First-principles data

V3MnB2 (space group #38) (NSP calculation) was studied in r2SCAN, where its B0 equals 271 GPa. LiAlS2 (space group #33) was studied in PBE, where its B0 equals 45 GPa. Ti2Ag (space group #139) was studied in r2SCAN, where its B0 equals 121 GPa. VRe5B2 (space group #38) was studied in r2SCAN, where its B0 equals 369 GPa. Sr2ScTaO6 (space group #14) was studied in r2SCAN, where its B0 equals 165 GPa. Sc2CoNi3Si4 (space group P-4m2) was studied in r2SCAN, where its B0 equals 154 GPa. Within PBE, DyMg7 (space group #166) is found to have a B0 of 37 GPa. Gd3HgN (space group #221) was studied in r2SCAN, where its B0 equals 86 GPa. Na2WS4 (space group #114) was studied in PBE, where its B0 equals 13 GPa. Within r2SCAN, Ti2MoB6 (space group #191) is found to have a B0 of 282 GPa. Within PBE, EuMgZn (space group #62) is found to have a B0 of 32 GPa. Within r2SCAN, CaBeC (space group #129) is found to have a B0 of 49 GPa. Zr3Pt3BeSi2 (space group #189) (NSP calculation) was studied in r2SCAN, where its B0 equals 193 GPa. Within r2SCAN, Cr2RuGe (space group F-43m) is found to have a B0 of 163 GPa. Within r2SCAN, NaGa2 (space group #74) is found to have a B0 of 41 GPa. Tl2Ti(BO3)2 (space group #148) was studied in r2SCAN+rVV10, where its B0 equals 37 GPa. Within r2SCAN, Co2Si2O7 (space group #162) is found to have a B0 of 189 GPa. Within r2SCAN, LiScHfS3 (space group #156) is found to have a B0 of 76 GPa. Within r2SCAN, ZrIrGa2 (space group Cmcm) is found to have a B0 of 162 GPa. Within r2SCAN, Gd2O2(SO4) (space group #15) is found to have a B0 of 128 GPa. Ag2HfCl6 (space group #163) was studied in r2SCAN+rVV10, where its B0 equals 37 GPa. Within r2SCAN, CaSiB3 (space group P4/mbm) is found to have a B0 of 124 GPa. TlAgTe (space group P213) was studied in r2SCAN+rVV10, where its B0 equals 32 GPa. Within r2SCAN, Na2BaSn (space group #225) is found to have a B0 of 24 GPa.